DFT results

Ta3Sc2Zn in P4/mmm by HSE06 → computed bandgap 0.00 eV
Ca₂CoNiIn₄ in Amm2, on the lattice of Ca2NiAuIn4 by PBEsol → net magnetization 0.05 μB per atom
ordered LiCl₀.₅Br₀.₅ in P4̄m2, at 2 GPa by HSE06 → computed bandgap 6.51 eV
MgPbCdZnTe₄ in P2/m by PBEsol (remark: without LO-TO splitting) → highest Γ-point phonon frequency 210 cm-1
Rb₂CdF₄ in I4/mmm by HSE06+BSE → Eb^exc of the direct-exciton ground state 1.530 eV, E_opt (first bright exciton) 5.478 eV, n(589 nm) with excitonic effects 1.556
ordered Sn₀.₃₇₅Ge₀.₂₅Si₀.₃₇₅ in P3m1, at 1.5 GPa by LDA → N(E) within ~0.2 eV of EF 0.185 states/eV per atom
Ca₂SiSe₄ in Ama2 by r2SCAN+D3(BJ) (remark: doubtful: it includes the strain energy of another functional's geometry) → ΔHf -1.54 eV/atom
ordered GeS₀.₂₅Se₀.₂₅Te₀.₅ in R3m by PBEsol → computed minimum direct band gap 0.400 eV
ordered Mg₀.₂₅Cd₀.₂₅Zn₀.₅Te in P4̄m2 by HSE06 (remark: doubtful: it includes the strain energy of another functional's geometry) → ΔHf -0.70 eV/atom
AlBAs₂ in P4̄m2, -1% biaxial strain in the (100) plane by HSE06 → computed bandgap 1.16 eV
CsRbLi2Te2 in P4mm by SG4 → volume 32.9 Å^3/atom
TaAuAl in P6̄2m by LDA (remark: doubtful: it includes the strain energy of another functional's geometry) → ΔHf -0.13 eV/atom